Calculated properties

r2SCAN and HSE06 run on BaCoN3 (C2/m) finished: highest polar longitudinal optical phonon frequency = 1932 cm⁻¹